Calculated properties

- reactant complex of the gas-phase ligand exchange Rh(C2H4)2Cp + AlH3 → RhH(C2H4)2 + AlH2Cp, singlet: ωB97X-D3(BJ) S_rel (298 K, 1 bar, separated reactants as zero) -169.0 J/(mol K), internuclear distance R(Rh–Al) of the additional bond between the two reactant fragments 2.74 angstrom, MBO of the extra Rh–Al bond between the two reactants 0.32, Hirshfeld group charge Q of the atoms originating from the first reactant 0.39 e
- WC (space group P-6m2), (0001) surface, WC-type structure, 17.0 Å slab, relaxed in the 1×1 cell, cut between atomic planes 1.42 Å apart, with C outermost on one side and W on the other, on the side cut with W outermost, for the outermost W atom: DFT-r2SCAN out-of-plane displacement Δz from the bulk site (positive outward) -0.04 angstrom, displacement parallel to the surface from the ideal bulk site 0.00 angstrom, partial charge from Bader analysis 0.70 e, d_min(W-C) 2.159 angstrom
- low-density amorphous structure of InGaZnO4 at 5.53 grams per cubic centimetre, In atom (neighbours O at 2.05, 2.06, 2.11, 2.18 and 2.49 Å; nearest metal Ga at 3.01 Å; 4.38 Å from the defect) at an O vacancy (charge +1; the missing O was bonded to 2 In and 1 Ga; nearest metals In at 2.0 Å, In at 2.2 Å, Ga at 2.8 Å, Zn at 3.8 Å and Zn at 4.0 Å): DFT-r2SCAN (remark: not checked against measurements; a learned potential made the glass; this method's Ga and In couplings were 30 to 70% too small in two measured radicals; the isotropic part lacks core polarization; this form is never the stable one in HSE06) isotropic hyperfine constant A_iso of ¹¹⁵In 96.1 MHz, ¹¹⁵In A-tensor principal value (smallest by absolute value) 94.3 MHz, ¹¹⁵In hyperfine coupling tensor principal component (intermediate in magnitude) 95.7 MHz, principal ¹¹⁵In hyperfine coupling constant of greatest magnitude 98.4 MHz
- trigonal Te (space group No. 152), Mo in an interstitial position, in the growth that favours it most, with chemical potentials relative to the elements of -0.92 eV for Mo: r2SCAN+rVV10 with HSE06 band edges (remark: an unsure finite-size correction; a lower state may be missing; the defect may not keep this charge in a larger cell; not checked against measurements) formation energy at the VBM for charge state +4 2.73 eV
- gas-phase reaction PhMe → cyclo[C(CH2)CHCHCHCHCH] + H: rev-vdW-DF2//PBE0-D3(BJ) reaction enthalpy at 298 K 367.2 kJ/mol
- reaction Si2* → 2 Si* on Ni/Si-terminated NiSi(111): optB88-vdW//rev-vdW-DF2 (remark: not checked against measurements; an adsorbate's atoms are at most weakly bonded to each other) reaction energy E_rxn, non-interacting separate adsorbates -0.47 eV
- gaseous VCl3(SH)⁻, triplet, anion of: trichloro(sulfanyl)vanadium: ωB97X-D3(BJ) q_Hirshfeld(V) 0.20 e, Hirshfeld (stockholder) charge of each Cl atom -0.31 e, q_Hirshfeld(SH) -0.26 e, Hirshfeld spin on V 1.83, integrated spin density on each Cl atom (Hirshfeld partitioning) 0.04, Hirshfeld spin population on the sulfanyl ligand 0.03
- initially bare Si0.5Ge0.5(100), with buckled dimers (p(2×2)), after adsorbing 1.6 HF per nm², reaction HF(g) → HF(surface, split or whole), 1.23 nm² cell: HSE06//r2SCAN+rVV10 (remark: r2SCAN+rVV10 missed its lab check on metals; one random arrangement of the alloy) mean differential reaction energy over the range from zero to this coverage -2.48 eV, mean reaction energy between 0.8 nm⁻² and this coverage -2.54 eV
- PbTiO3 in its perovskite form, (001) film at -2% biaxial strain, space group P4mm, pseudocubic axes a ≤ b: DFT (LDA) (remark: the same calculation in r2SCAN+rVV10 missed its lab check; the cell is polar, so this may be a frozen ferroelectric's response; r2SCAN+rVV10 missed a lab check of how strain shifts anatase's soft mode) soft-mode frequency (E ∥ a) 85 cm-1, polar soft-mode frequency ω_SM along b 85 cm-1, polar soft-mode frequency ω_SM along c 146 cm-1, proportion of the ionic dielectric response along a arising from the soft phonon 0.68, soft-mode share of the b-axis lattice permittivity 0.68, Δε_soft/ε_ion along c 0.60
- gas-phase reaction SiCl2(PH3) → SiCl2 + PH3: a collision-limit estimate on PBE0-D3(BJ) (remark: not checked against measurements) log10 of the upper limit to the high-pressure-limit rate constant (s⁻¹) at 200 °C 11.6, log10 of the upper limit to the high-pressure-limit rate constant (s⁻¹) at 300 °C 12.5, log10 of the upper limit to the high-pressure-limit rate constant (s⁻¹) at 400 °C 13.1
- gaseous NiO, name: nickel monoxide: ωB97M-V//ωB97X-D3(BJ) (remark: not checked against measurements) vertical electron affinity 1.35 eV
- interstitial H near the interface of SiO2 on the polar faces of 4H-SiC, 1.5 Å into the amorphous SiO2 from interface 2, the C face, (000-1), of 4H-SiC against SiO2, bonded to 2 O at charge +1, bonded to 1 O at charge -1: DFT-r2SCAN (remark: one site in one model; includes a wider rearrangement of the stack; the H stays a proton, with its electrons on the stack's own atoms; not converged with the cell's size; its depth differs with its charge; the same calculation in HSE06 missed its lab check) (+1/-1) charge transition level above the VBM of 4H-SiC 1.24 eV
- bare GaAs(110), C atom (in C2H6N; bonded to 3 H and N; one of 2 alike) of the adsorbed product of the step Hf(NMe2)4 → Hf(NMe2)3* + NMe2*, coverage 0.74 per nm²: HSE06 ΔSCF on r2SCAN+rVV10 geometries (remark: its lab check passed, but had no case like this; the product may have lower forms) C 1s core-level binding energy (CLBE, from the surface's pre-adsorption vacuum level, aligned to one measured peak) 290.00 eV
- ionizing collision of an electron with a free CoOBr molecule producing CoO + Br⁺ + 2e: CCSD(T)//ωB97X-D3(BJ) (remark: not checked against measurements) thermodynamic threshold energy at 0 K 15.11 eV
- the reaction CH3C(O)CC(CH3)O* → CH3C(C)O* + CH3CO* on Ru/Si-terminated CsCl-type RuSi(110): harmonic transition-state theory on r2SCAN+rVV10//rev-vdW-DF2 (remark: the same calculation in rev-vdW-DF2 missed its lab check on barriers) log10 of the forward rate constant in s⁻¹ at 200 °C 2.2, log10 of the forward rate constant in s⁻¹ at 300 °C 3.9, log10 of the forward rate constant in s⁻¹ at 400 °C 5.1, common logarithm of the rate constant of the back reaction in s⁻¹ per site, at 300 °C and unit coverages 7.5
- dried amorphous SiO2, with strained, exposed Si and 1.4 free OH per nm², C atom (in C4H8O; bonded to 2 H and 2 C; one of 2 alike) of reacted butanal (inserted into a surface Si-O bond), coverage 0.69 per nm²: PBEsol ΔSCF on r2SCAN+rVV10 geometries (remark: not checked against measurements; one small patch, and a learned potential made the glass; the surface is metastable, as it has a lower form; other products may be lower) core-level C 1s binding-energy shift (relative to C bonded to 2 H and 2 C in gaseous butanal, 1.52 and 1.52 Å from its heavy neighbours) -0.62 eV
- gaseous SiH2Me2, name: dimethylsilane: binary-encounter-Bethe (BEB) theory on Hartree-Fock orbitals with an ωB97M-V threshold (remark: not checked against measurements) total electron-impact ionization cross section at 100 eV 9.38 Å², total electron-impact ionization cross section at 200 eV 7.22 Å², total electron-impact ionization cross section at 500 eV 4.12 Å², total electron-impact ionization cross section at 1000 eV 2.47 Å²
- amorphous In-Zn-O with In:Zn = 1:3, Zn atom (bonded to 4 O; 3.19 Å from the defect) at interstitial H (charge -1; as H on metal; nearest metals Zn at 1.7 Å, Zn at 1.7 Å, Zn at 2.6 Å, In at 3.0 Å and Zn at 3.1 Å): LAK on r2SCAN geometries (remark: such values missed their lab check; a learned potential made the glass; usually not the lowest form at this charge; includes a lasting rearrangement of the glass) C_Q(⁶⁷Zn) -15.5 MHz
- In-Ga-Zn oxide (amorphous, 2:2:1 metal atomic ratio), Ga atom (bonded to 4 O; 3.68 Å from the defect) at interstitial H (charge +1; as a hydroxyl; nearest metals Zn at 2.3 Å, In at 2.5 Å, Zn at 2.6 Å, In at 2.6 Å and In at 2.8 Å): DFT-r2SCAN (remark: not checked against measurements; a learned potential made the glass; without the cell's charged background, about 0.2 eV higher per unit of positive charge; with the core hole its sign may differ) initial-state contribution to the Ga 1s binding energy shift from the average over Ga atoms in the defect-free film -0.30 eV, Ga 1s binding energy shift without final-state effects, relative to the same atom in the absence of the defect -0.01 eV
- adatom of nitrogen on the (111)-oriented copper surface, 2.0 N atoms/nm², most stable site: rev-vdW-DF2 Δr_max (host atoms) 0.14 angstrom, host-lattice strain energy 0.13 eV
- Na–Cl pair (neutral atoms, isolated), lowest electronic state found, spin-unrestricted: scalar-relativistic r2SCAN spin-squared expectation value ⟨S²⟩ at 0.9 Å 0.00, spin-squared expectation value ⟨S²⟩ at 1 Å 0.00, spin-squared expectation value ⟨S²⟩ at 1.1 Å 0.00, spin-squared expectation value ⟨S²⟩ at 1.2 Å 0.00, spin-squared expectation value ⟨S²⟩ at 1.3 Å 0.00, spin-squared expectation value ⟨S²⟩ at 1.4 Å 0.00
- α-Al2O3 (space group No. 167), vacant O site neighboring a Mg dopant on an Al site, charge 0, spin 1/2, about C1 symmetry, nucleus: O with 4 Al at 1.87 to 1.99 Å, 1.94 Å from the atom with the most spin: r2SCAN on HSE06 geometries (remark: in a test radical the isotropic part was over 25% off the all-electron value) a_iso(¹⁷O) -20.1 MHz, ¹⁷O anisotropic HFCC A_aniso (A∥ = A_iso + 2A_aniso) -4.93 MHz
- *CHCCCH2CHC → *CHCCCHCHC + *H over Rh(211): harmonic transition-state theory on rev-vdW-DF2 (remark: this method missed its lab check on barriers) log10 of the forward rate constant in s⁻¹ at 200 °C 4.2, log10 of the forward rate constant in s⁻¹ at 300 °C 5.8, log10 of the forward rate constant in s⁻¹ at 400 °C 6.9, common logarithm of the rate constant of the back reaction in s⁻¹ per site, at 300 °C and unit coverages 3.4
- Ni at the symmetric [1-100] tilt grain boundary with (11-22) boundary plane in hcp Ru, one solute atom per 0.95 nm²: DFT-r2SCAN (remark: this method missed its lab check) energy change on moving the solute from a substitutional site in bulk Ru to the most stable segregation site -0.17 eV
- In-Ga-Zn oxide (amorphous, 2:1:1 metal atomic ratio), In atom (bonded to 5 O and 1 H; to 6 O without the defect; 2.25 Å from the defect) at an O vacancy holding two H (charge 0; as two H on metals; the missing O was bonded to 3 In and 1 Zn; nearest metals In at 2.0 Å, In at 2.2 Å, In at 2.3 Å, Zn at 3.1 Å and Ga at 3.6 Å): LAK on r2SCAN geometries (remark: such values missed their lab check, which had only other elements; a learned potential made the glass) QCC C_Q for In-115 139 MHz
- In-Ga-Zn oxide (amorphous, 10:1:1 metal atomic ratio), O atom (bonded to 2 In, 1 Ga and 1 Zn; 3.38 Å from the defect) at interstitial H (charge -1; as H on metal; nearest metals Zn at 1.8 Å, In at 2.0 Å, In at 2.1 Å, Zn at 3.2 Å and In at 3.3 Å): LAK on r2SCAN geometries (remark: such values missed their lab check; a learned potential made the glass; usually not the lowest form at this charge) NQCC C_Q for ¹⁷O 2.61 MHz
- reaction W(N(CH3)2)2* + O* → W(CH3NCH2)(N(CH3)2)* + OH* on W(110): r2SCAN+rVV10//rev-vdW-DF2 (remark: the same calculation in rev-vdW-DF2 missed its lab check) activation barrier from reactants adsorbed at infinite separation 1.89 eV
- single Ni dopant replacing a host atom 4.5 Å under the Pd(111) surface: BEEF-vdW on rescaled rev-vdW-DF2 geometries (remark: the same calculation in rev-vdW-DF2 missed its lab check on pure metals; magnetic, but relaxed without spin) energy change on replacing one Pd with Ni (solid Pd and ferromagnetic solid Ni reservoirs) 0.18 eV
- bare TiN(100), reaction MoCp2H2 → MoH2(C5H5)* + C5H5* (MoCp2H2 = bis(cyclopentadienyl)dihydridomolybdenum) at a full inhibitor layer of bis(dimethylamino)dimethylsilane (bound by SiMe2(NMe2)2 → SiC4H12N* + C2H6N*; 1.1 per nm²), less one molecule per cell,, 1.78 nm² cell: rev-vdW-DF2//r2SCAN+rVV10 (remark: not checked against measurements; a spectator ligand has slipped on or left its metal; an unconfirmed saddle; its electronic state is in doubt) TS energy relative to separated reactants -0.10 eV, reaction barrier from the adsorbed state 1.59 eV, change in transition-state energy due to the inhibitor (inhibited − uninhibited, most favorable site on each) 1.57 eV
- zinc blende GaN with La on 33.3% of the cation sites, stress-free, one quasi-random Ga32La16N48 cell: r2SCAN+rVV10 (remark: not checked against measurements; sensitive to the k-mesh or electronic state) energy referenced to the wurtzite polymorph 39.6 meV per formula unit
- reaction CrO(OH)(g) + e⁻ → Cr(OH)⁺(g) + O(g) + 2e⁻: PBE0-D3(BJ)//ωB97X-D3(BJ) (remark: not checked against measurements) thermodynamic threshold energy at 0 K 12.70 eV
- In-Ga-Zn oxide (amorphous, 1:1:4 metal atomic ratio), Ga atom (bonded to 4 O; 3.14 Å from the defect) at an O vacancy (charge 0; the missing O was bonded to 2 Ga and 1 Zn; nearest metals Ga at 1.4 Å, Ga at 1.6 Å, Zn at 1.7 Å, Ga at 3.1 Å and Ga at 3.5 Å): LAK on r2SCAN geometries (remark: such values missed their lab check; a learned potential made the glass) ⁷¹Ga C_Q 7.6 MHz